Calculated properties

When non-polar orthorhombic (Pbcn) Hf0.5Zr0.5O2 with Al on 6.25% of the cation sites and Cl on 3.12% of the anion sites (stress-free, one quasi-random Hf15Zr15Al2O62Cl2 cell) is calculated with HSE06 on r2SCAN+rVV10 geometries (remark: not checked against measurements), the computed band gap (counting any defect levels) is 5.99 eV.

When NaCl-type AlN with 2.08% Li and 4.17% Ti substitution on the cation sublattice (0 GPa, Al$_{45}$Ti$_{2}$LiN$_{48}$ quasirandom supercell, single configuration) is calculated with HSE06 on r2SCAN+rVV10 geometries (remark: this method missed its lab check), the computed band gap (counting any defect levels) is 2.37 eV.

We ran HSE06 on r2SCAN+rVV10 geometries on In-substituted polar orthorhombic ZrO$_{2}$ with In on 6.25% of cation sites and 1.56% of the O sites vacant to compensate it ((111) layer under equibiaxial strain of -2%, one Zr$_{30}$In$_{2}$O$_{63}$ special quasi-random cell, domain-wall-free switching with interchange of spacer and polar sublayers) and found that its computed band gap (at the transition state) is 5.10 eV.

We ran r2SCAN on rock salt AlN with As on 4.17% of the anion sites (stress-free, Al48N46As2 cell) (remark: the same calculation in HSE06 missed its lab check) and found that its computed band gap (counting any defect levels) is 2.78 eV.